Computed values

We ran scalar-relativistic Hartree-Fock on an isolated neutral Re–Bi atom pair (lowest-energy state found, zero impact parameter, as a function of c.m. collision energy) (remark: not checked against measurements) and found that its r<sub>min</sub> at 300 eV is 1.051 Å, its r<sub>min</sub> at 1000 eV is 0.794 Å and its r<sub>min</sub> at 3000 eV is 0.597 Å.